Computed values

Task: estimate the r2SCAN result for La2O2Te (space group I4/mmm) (gap: HSE06, wavelength: 589, thickness: 500).
Answer: calculated E$_P$ at the smallest direct gap 1.65 eV

Task: estimate the r2SCAN result for Cs2Hg3I8 (space group Cm) (gap: HSE06, wavelength: 589, thickness: 500).
Answer: calculated E$_P$ at the smallest direct gap 1.51 eV